We ran SevenNet-0 (machine-learned potential) on CaIn2PbBr6 (space group R3, No. 146) and found that its cell volume per atom is 37.6 A^3/atom. When MgPtPdAu (space group Pmmm) is calculated with LDA, the cell volume per atom is 15.1 A^3/atom. We ran PBEsol on SrMgScPt2 (space group F222, No. 22) and found that its cell volume per atom is 21.9 A^3/atom. We ran rigid-ion Morse (force field) on ZrSn7O16 (space group P1, No. 1) and found that its cell volume per atom is 11.1 A^3/atom.